Calculated properties

MACE-MPA-0 (machine-learned potential) run on VCu3 (P63/mmc) (remark: not the ground state) finished: lowest optical phonon at the zone centre (negative if imaginary) = 73.94 cm⁻¹
DFT-PBEsol run on BaSb4 (P21/c) finished: lowest optical phonon at the zone centre (negative if imaginary) = -25.31 cm⁻¹
MACE-MPA-0 (machine-learned potential) run on Ni8FeCo (Cmmm) finished: lowest optical phonon at the zone centre (negative if imaginary) = 125.7 cm⁻¹
DFT-HSE06 run on Ni2PdCuIn2 (P-6m2) finished: lowest optical phonon at the zone centre (negative if imaginary) = -65.86 cm⁻¹
PET-OMat-S (machine-learned potential) run on CaNi5AlGa (Cmcm) finished: lowest optical phonon at the zone centre (negative if imaginary) = 68.10 cm⁻¹
HISS run on LaNi2Ga (P63/mmc) finished: lowest optical phonon at the zone centre (negative if imaginary) = 48.28 cm⁻¹
DFT-PBEsol run on ordered Ge1.5Si1.5N4 (R3), +1.5% biaxial strain in the (0001) plane finished: lowest optical phonon at the zone centre (negative if imaginary) = 173.0 cm⁻¹, mean electronic relative permittivity = 5.268, long-wavelength refractive index (mean over directions) = 2.295, birefringence (extraordinary less ordinary index) = -0.015
PET-OMat-S+D3(BJ) (machine-learned potential) run on Ag2HfWO6 (Fm-3m) finished: lowest optical phonon at the zone centre (negative if imaginary) = -144.8 cm⁻¹
rVV10 run on C2H5N7O4 (P21/c) finished: lowest optical phonon at the zone centre (negative if imaginary) = 43.01 cm⁻¹
PET-MAD-S 1.6 (machine-learned potential) run on CsRbMgPb (Ama2) finished: lowest optical phonon at the zone centre (negative if imaginary) = 30.02 cm⁻¹
DFT-r2SCAN run on CoPtNi2Al4 (I4mm) finished: lowest optical phonon at the zone centre (negative if imaginary) = 112.9 cm⁻¹
DFT-r2SCAN run on MnFe3 (P63/mmc) (remark: doubtful) finished: lowest optical phonon at the zone centre (negative if imaginary) = 51.78 cm⁻¹
DFT-PBEsol run on ordered RhPdSb0.5As0.5 (P4mm) finished: lowest optical phonon at the zone centre (negative if imaginary) = 58.79 cm⁻¹
BEEF-vdW run on CaMg6Lu (P-6m2) finished: lowest optical phonon at the zone centre (negative if imaginary) = 55.37 cm⁻¹
DFT-PBEsol run on AlYMg2 (Fm-3m) finished: lowest optical phonon at the zone centre (negative if imaginary) = 162.8 cm⁻¹
DFT-HSE06 run on ordered In0.5Al0.5As (P3m1) finished: lowest optical phonon at the zone centre (negative if imaginary) = 59.19 cm⁻¹